Computed values

formula  symmetry  system  theory  result
In2O3  Pbcn  +3% biaxial strain in the (010) plane, other dimensions held  r²SCAN  ΔE vs. the undeformed cell 26.38 meV/atom; ⟨σ∥⟩ (tension positive) 10.60 GPa
rock salt indium(III) nitride  -  ε_[110] = -3%, uniaxial  r²SCAN+SOC  ΔE vs. the undeformed cell 10.98 meV/atom; stress along the uniaxial loading direction (positive for tension) -9.522 GPa
monoclinic AuAlS2 (gold aluminum sulfide)  P2/c, monoclinic  ε_[001] = +0.75%, uniaxial  N12  ΔE vs. the undeformed cell 0.308 meV/atom; stress along the uniaxial loading direction (positive for tension) 0.900 GPa
monoclinic Cd4MgZnSe5Te  Cm, monoclinic  biaxial ε∥ = -2%, (001) plane  PET-OMat-S (machine-learned potential)  ΔE vs. the undeformed cell 4.649 meV/atom; ⟨σ∥⟩ (tension positive) -1.285 GPa
PbGe3Si  Imm2  +3% uniaxial strain along [010], other dimensions held  PET-MAD-S 1.6 (machine-learned potential)  ΔE vs. the undeformed cell 7.116 meV/atom; stress along the uniaxial loading direction (positive for tension) 2.904 GPa
MgInAlO4  R3m  +3% uniaxial strain along [0001], other dimensions held  r²SCAN  ΔE vs. the undeformed cell 8.008 meV/atom; stress along the uniaxial loading direction (positive for tension) 7.911 GPa
monoclinic Cs4AuCuAs2 (cesium gold copper arsenide)  C2/m, monoclinic  ε_[100] = -0.75%, uniaxial  r²SCAN+rVV10  ΔE vs. the undeformed cell 0.122 meV/atom; stress along the uniaxial loading direction (positive for tension) -0.154 GPa
silicon-III  -  -2.4% equibiaxial strain in (001), other strain components zero  GGA-PBEsol  ΔE vs. the undeformed cell 14.62 meV/atom; ⟨σ∥⟩ (tension positive) -5.880 GPa